First-principles data

At the r²SCAN+rVV10 level, monoclinic BiInSe2 (C2/m) shows a density of 6.63 g/cm³, an energy above competing phases of 42 meV/atom, a cohesive energy of 3.13 eV/atom and a states at Fermi level of 0.02 per eV per atom.

According to r²SCAN, hexagonal Au5La3Si2 (P-6m2) has a density of 10.37 g/cm³, an energy above competing phases of 45 meV/atom, a cohesive energy of 4.65 eV/atom and a states at Fermi level of 0.50 per eV per atom.

According to r²SCAN, orthorhombic GaGe6Zr (Pmma) has a density of 6.02 g/cm³, a cohesive energy of 4.08 eV/atom and a states at Fermi level of 0.357 per eV per atom.

At the r²SCAN+U level, orthorhombic BaGaO4Y (Cmcm) (without spin polarization) shows a density of 6.40 g/cm³.

According to r²SCAN, orthorhombic Al4Ge5Pt (Pmma) has a density of 5.33 g/cm³, an energy above competing phases of 19 meV/atom, a cohesive energy of 4.23 eV/atom and a states at Fermi level of 0.22 per eV per atom.

According to r²SCAN+U, monoclinic CuNiO3Zn (Cm) has a density of 6.77 g/cm³ and an energy above competing phases of 74 meV/atom.

At the r²SCAN+U level, monoclinic AgCo2O4 (C2/m) shows a density of 6.44 g/cm³ and an energy above competing phases of 191 meV/atom.

At the r²SCAN+rVV10 level, triclinic InMoO6 (P-1) shows a density of 4.36 g/cm³, an energy above competing phases of 52 meV/atom and a cohesive energy of 4.82 eV/atom.